Computed values

* V7Cr intermetallic [No. 139]: r2SCAN meta-GGA volume per atom 13 Å³ per atom
* MgPtPd2 intermetallic [No. 123]: DFT (PBEsol) volume per atom 15 Å³ per atom